Calculated properties

compound & space group & method & result \\
\hline
Pb2SnSe3 & P21/m & PBEsol & volume per atom 27.7 Å³ per atom \\
Al9Nb2Ti & P-3m1 & r2SCAN & volumetric mass density 4.232 g/cm3; mean distance to the closest neighbouring atom 2.782 Å; a 5.611 Å; c lattice constant 6.859 Å; average bond length from Ti to its 12 closest atoms 2.792 Å; average bond length from Nb to its 12 closest atoms 2.810 Å \\